DFT results

PBEsol gives the substitutionally Te-doped Σ5 (310)[001] symmetric tilt GB in fcc Cu (40-site bicrystal (narrowest width 3.6 Å, GBs 12 Å apart) with one Te per 0.20 nm² of GB, stretched normal to the GB plane at 0 K with the lateral cell vectors frozen) (remark: not checked against measurements) a relative difference in ideal tensile strength (segregated minus clean boundary) of -33.0 %.

r2SCAN predicts that interstitially segregated B at the Σ3 (111)[1-10] STGB in bcc W (30-site bicrystal (narrowest width 4.5 Å, GBs 14 Å apart) with one B per 0.17 nm² of GB, stretched normal to the GB plane at 0 K with the lateral cell vectors frozen) (remark: not checked against measurements; too small to tell from the scatter between runs) has a relative difference in ideal tensile strength (segregated minus clean boundary) of -3.8 %.

RPBE predicts that the substitutionally Cd-doped Σ5 (210)[001] symmetric tilt GB in fcc Al (32-site bicrystal (narrowest width 4.0 Å, GBs 15 Å apart) with one Cd per 0.18 nm² of GB, stretched normal to the GB plane at 0 K with the lateral cell vectors frozen) (remark: not checked against measurements) has a relative difference in ideal tensile strength (segregated minus clean boundary) of -35.8 %.

RPBE predicts that Re substituting for Mo at the Σ3 (111)[1-10] symmetric tilt grain boundary in bcc Mo (30-site bicrystal (narrowest width 4.5 Å, GBs 14 Å apart) with one Re per 0.17 nm² of GB, stretched normal to the GB plane at 0 K with the lateral cell vectors frozen) (remark: not checked against measurements; too small to tell from the scatter between runs) has a relative difference in ideal tensile strength (segregated minus clean boundary) of -2.0 %.